When rhombohedral Ce1 O12 Rb2 Te3(01-12) surface in R-3m, rhombohedral (slab: large) is calculated with learned potential, on a structure that it relaxed and DFT didn't, the adsorption energy of OH by a learned potential, on a structure that it relaxed and DFT didn't is 1.924 eV.
When the (001) surface of YCuSb2 in P4/nmm is calculated with learned potential, on a structure that it relaxed and DFT didn't, the adsorption energy of OH by a learned potential, on a structure that it relaxed and DFT didn't is -1.49 eV.
We ran learned potential, on a structure that it relaxed and DFT didn't on η-Nb3Ni2Si(110) surface and found that its adsorption energy of OH by a learned potential, on a structure that it relaxed and DFT didn't is -2.15 eV.
We ran learned potential, on a structure that it relaxed and DFT didn't on orthorhombic Al2 Cu3 Gd1(110) surface in Cmmm, orthorhombic (slab: large) and found that its adsorption energy of OH by a learned potential, on a structure that it relaxed and DFT didn't is -1.99 eV.